Simulation summary

Crystal  Symmetry  Theory  IS (119Sn) [mm/s]
SnBeF4  C2/c, monoclinic  r2SCAN+rVV10, calibrated  1.85
SnGd2Br2  P-3m1, trigonal  r2SCAN+rVV10, calibrated  1.89
SnEuKF6  P-6, hexagonal  r2SCAN+rVV10, calibrated  4.39
SnEu2Br6  P-3m1, trigonal  r2SCAN+rVV10, calibrated  4.24